{"formula": "the Σ51 (551)[1-10] symmetric tilt grain boundary in rock-salt TiN", "xc": "r2SCAN + Landauer transport", "remark": "this method missed its lab check on pure metals' clean boundaries; may not be converged", "specific resistance, ↑ spin channel only [fΩ m²]": 0.940, "specific resistance, ↓ spin channel only [fΩ m²]": 1.09}
{"formula": "fcc Cu(111)/O/fcc Cu(111) junction with 45.2 O atoms per nm²", "case": "stack given from the bottom upwards, close-packed rows parallel, two leads in alignment", "xc": "LDA + Landauer transport", "remark": "the same calculation in r2SCAN missed its lab check on sharp joins of pure metals; an idealized interface; its magnetic state is unsure; a lower structure may exist", "specific resistance, ↑ spin channel only [fΩ m²]": 22.8, "specific resistance, ↓ spin channel only [fΩ m²]": 23.3}
{"formula": "manganese on the Ru sublattice at the Σ3 (111)[11̄0] symmetric tilt grain boundary in RuAl with the CsCl structure", "case": "with 6.49 solute atoms per square nanometre", "xc": "LDA + Landauer transport", "remark": "the same calculation in r2SCAN missed its lab check on pure metals' clean boundaries; the functionals differ widely on the added resistance; what a magnetic solute adds depends strongly on the functional; may not be converged", "specific resistance, ↑ spin channel only [fΩ m²]": 2.00, "specific resistance, ↓ spin channel only [fΩ m²]": 8.17}
{"formula": "the hcp Ti(0001) / C54 TiSi2(001) junction", "case": "listed from the bottom up, matched at 19:7 surface cells, strained by up to 0.9%, each crystal's close-packed rows turned from the last one's by 11°, with a the shortest axis and c the longest", "xc": "LDA + Landauer transport", "remark": "the same calculation in r2SCAN missed its lab check on sharp joins of pure metals; an idealized interface; may not be converged; its magnetic state is unsure", "specific resistance, ↑ spin channel only [fΩ m²]": 6.85, "specific resistance, ↓ spin channel only [fΩ m²]": 6.85}